Simulation summary

CuLaP₂Se₆ monolayer with the CuInP₂S₆ prototype structure, paraelectric phase, fully relaxed / r²SCAN (remark: not checked against measurements) / relative energy with respect to the polar structure: 165.75 meV per 10-atom cell